Computed values

C₄Nb₂VW in No. 8 / PET-OMat-S (machine-learned potential) / ΔE_f -0.2 eV atom⁻¹
C₅TiW₄ in No. 38 / r²SCAN+SOC / ΔE_f -0.2 eV atom⁻¹
GeSi₃Sn₂ in No. 119 / PBEsol / ΔE_f 0.1 eV atom⁻¹
Ba₂BrCIN₂ in No. 8 / LAK / ΔE_f -1.7 eV atom⁻¹
AsBiGa₂ in No. 122 / HSE06 (remark: doubtful: it includes the strain energy of another functional's geometry) / ΔE_f -0.2 eV atom⁻¹
Ag₄CuIn₃ in No. 187 / AM05 (remark: doubtful: it includes the strain energy of another functional's geometry) / ΔE_f 0.1 eV atom⁻¹
AuIrSr₄ in No. 123 / r²SCAN-L (remark: doubtful: it includes the strain energy of another functional's geometry) / ΔE_f -0.4 eV atom⁻¹
CCuIrY₂ in No. 123 / HSE06 / ΔE_f -0.6 eV atom⁻¹
CaGaGeRh₂ in No. 107 / PET-OMat-S (machine-learned potential) / ΔE_f -0.8 eV atom⁻¹
Br₃Cl₃STl₂ in No. 42 / r2SCAN / ΔE_f -0.6 eV atom⁻¹
ClSe₃Tl in No. 160 / r2SCAN / ΔE_f -0.1 eV atom⁻¹
S₅Se₃Ta₄ in No. 156 / r²SCAN+D3(BJ) / ΔE_f -1.1 eV atom⁻¹
TiPd2In in Fm-3m / PBEsol / ΔE_f -0.6 eV atom⁻¹
Si₉Sn in No. 44 / PBEsol / ΔE_f 0.0 eV atom⁻¹
BiNa₂O₄Y in No. 10 / vdW-DF2 / ΔE_f -2.4 eV atom⁻¹
Al₃C₄Si₂Zr₃ in No. 164 / mBEEF / ΔE_f -0.3 eV atom⁻¹